Calculations on the (101) surface of CaCu4Zn2 in I4/mmm (3.9 Å film) with SOGGA (remark: doubtful) yield an electron work function of 4.29 eV.